We ran optB86b-vdW on Re3SnGe2 (P6/mmm) and found that its ΔE_f is 0.4 eV/atom.
We ran PBEsol+D3 on tetragonal InAgGeTe4 (I-4) and found that its ΔE_f is -0.1 eV/atom.
We ran r²SCAN on tetragonal NiPtCo2Fe2 (P4/mmm) and found that its ΔE_f is -0.1 eV/atom.
When Ti4WRu3 (I4/mmm) is calculated with r2SCAN-L, the ΔE_f is -0.5 eV/atom.
We ran r2SCAN+SOC on tetragonal InGeGaTe3 (I4mm) and found that its ΔE_f is -0.2 eV/atom.
When ZrPdSn (P63/mmc) is calculated with PET-OMAD-S (machine-learned potential), the ΔE_f is -0.8 eV/atom.
We ran rVV10 on rhombohedral SnSb2Se2Te2 (R3m) and found that its ΔE_f is -0.2 eV/atom.
When rhombohedral AlIn3Sb4 (R3m) is calculated with PET-MAD-S 1.6 (machine-learned potential), the ΔE_f is -0.2 eV/atom.
When cubic PdRuYLa (F-43m) is calculated with SCAN, the ΔE_f is -0.5 eV/atom.
When tetragonal GaInMg2 (P4/mmm) is calculated with r2SCAN+rVV10, the ΔE_f is -0.1 eV/atom.
We ran PET-MAD-S 1.6 (machine-learned potential) on monoclinic Ac2NSeI (C2/m) and found that its ΔE_f is -1.9 eV/atom.
When cubic InAg2Ca (Fm-3m) is calculated with GGA-PBEsol, the ΔE_f is -0.3 eV/atom.
When tetragonal Ga6TiMg (P4/mmm) is calculated with optB86b-vdW, the ΔE_f is -0.2 eV/atom.
We ran TPSS on Hg4Se3Te (Cm) (remark: doubtful: it includes the strain energy of another functional's geometry) and found that its ΔE_f is -0.2 eV/atom.
We ran PET-OMat-S (machine-learned potential) on tetragonal B7NP6 (I-4m2) and found that its ΔE_f is -0.3 eV/atom.
We ran PET-OMAD-S (machine-learned potential) on WMoRu2 (P4/mmm) and found that its ΔE_f is 0.1 eV/atom.